DFT results

- PuSI (space group Pmmn, #59): r²SCAN+rVV10 absolute value of the spin moment μS at the Pu site (SOC included) 4.57 μB, net spin magnetic moment including spin–orbit interaction 4.86 μB per formula unit
- Co-Ir-Pd compound CoIrPd (space group I4mm, #107): r²SCAN absolute value of the spin moment μS at the Co site (SOC included) 2.22 μB, absolute value of the spin moment μS at the Ir site (SOC included) 0.71 μB, absolute value of the spin moment μS at the Pd site (SOC included) 0.35 μB, net spin magnetic moment including spin–orbit interaction 3.19 μB per formula unit